Crystal & System & Theory & Remark & Isotropic ¹³C hyperfine coupling a [MHz] & Axial ¹³C hyperfine coupling b (A∥ = a + 2b) [MHz] & Net spin on the atom (in its Voronoi cell) [electrons] & Net s spin on the atom (in its PAW sphere) [electrons] & Net p spin on the atom (in its PAW sphere) [electrons] \\
\hline
diamond (C) & Mg–O complex (Mg$_{\mathrm{C}}$–O$_{\mathrm{C}}$), charge +1, spin 3/2, about Cs symmetry, nucleus: C with 4 C at 1.52 to 1.55 Å, 5.38 Å from the atom with the most spin, mean of 2 alike & HSE06 & the ground state is unsure & 9.39 & 1.77 & 0.038 & 0.005 & 0.025 \\